DFT results

LDA on r2SCAN+rVV10 geometries run on free-standing (-111) slab of monoclinic (P21/c) Hf0.5Zr0.5O2 with 2 cation layers, alternating planes of hafnium and zirconium, uptake of 4 H2O per 44 Å² cell on each face (remark: not checked against measurements) finished: energy relative to the bulk monoclinic (P21/c) phase and free H2O at 0 K = -559.6 meV per cation
r2SCAN on r2SCAN+rVV10 geometries run on unsupported 6-cation-layer (100) slab cleaved from ferroelectric o-ZrO2 (Pca21), polar axis: c, adsorbed H2O: 3 per face, cell area: 26 Å² (remark: not checked against measurements) finished: energy relative to the bulk monoclinic (P21/c) phase and free H2O at 0 K = -85.2 meV per cation, energy of the crystal that it was cut from relative to the bulk monoclinic (P21/c) phase = 50.0 meV per cation
LDA on r2SCAN+rVV10 geometries run on unsupported 6-cation-layer (100) slab cleaved from ferroelectric o-HfO2 (Pca21), polar axis: c, adsorbed H2O: 4 per face, cell area: 25 Å² (remark: not checked against measurements) finished: energy relative to the bulk monoclinic (P21/c) phase and free H2O at 0 K = -425.8 meV per cation, energy of the crystal that it was cut from relative to the bulk monoclinic (P21/c) phase = 48.6 meV per cation